First-principles data

Task: estimate the DFT-r2SCAN result for amorphous Ge<sub>26</sub>Se<sub>52</sub>S<sub>22</sub> (at.%) (remark: a learned potential made the glass).
Answer: static dielectric constant 6.99